{"formula": "C10H2Cl2O2S2", "sg": "P21/c, #14", "case": "external pressure of 2 GPa", "xc": "r2SCAN+D3(BJ)", "longest distance from H to its first shell of neighbours [Å]": 1.078, "change in volume [%]": -10.28}
{"formula": "C4H9N5", "sg": "C2/c, #15", "case": "(001) in-plane biaxial strain of -0.5%", "xc": "HSE06+D3", "longest distance from H to its first shell of neighbours [Å]": 1.092, "strain normal to the (001) plane [%]": 0.518}
{"formula": "C4H4Cl2", "sg": "P-1, #2", "case": "external pressure of 6 GPa", "xc": "HSE06+D3", "longest distance from H to its first shell of neighbours [Å]": 1.080, "change in volume [%]": -26.39}
{"formula": "C6H11NSe5", "sg": "P1", "case": "at 4 GPa", "xc": "HSE06+D3", "longest distance from H to its first shell of neighbours [Å]": 1.502, "change in volume [%]": -18.01}
{"formula": "C20H17N3O3", "sg": "P1", "xc": "rVV10", "longest distance from H to its first shell of neighbours [Å]": 1.102}
{"formula": "Sr2SnH8", "sg": "C2/m, #12", "case": "(001) in-plane biaxial strain of +1%", "xc": "HSE06", "longest distance from H to its first shell of neighbours [Å]": 2.426, "strain normal to the (001) plane [%]": -0.510}
{"formula": "C6H6Cl6FeO9Ru2", "sg": "P-1", "case": "at 1 GPa", "xc": "r2SCAN+rVV10", "longest distance from H to its first shell of neighbours [Å]": 0.994, "change in volume [%]": -5.408}
{"formula": "C10H4Cl2N2S", "sg": "P-1, #2", "xc": "HSE06+D3", "longest distance from H to its first shell of neighbours [Å]": 1.083}
{"formula": "C20H20AsF6O4S12", "sg": "P-1, #2", "case": "external pressure of 2 GPa", "xc": "rVV10", "longest distance from H to its first shell of neighbours [Å]": 1.100, "change in volume [%]": -8.927}
{"formula": "phenanthrene (C14H10)", "case": "external pressure of 1 GPa", "xc": "HSE06+D3", "longest distance from H to its first shell of neighbours [Å]": 1.084, "change in volume [%]": -7.338}
{"formula": "C4H5N3O2", "sg": "P1, #1", "case": "external pressure of 3 GPa", "xc": "r2SCAN+D3(BJ)", "longest distance from H to its first shell of neighbours [Å]": 1.085, "change in volume [%]": -12.36}
{"formula": "C30H20", "sg": "P-1, #2", "xc": "HSE06+D3", "longest distance from H to its first shell of neighbours [Å]": 1.085}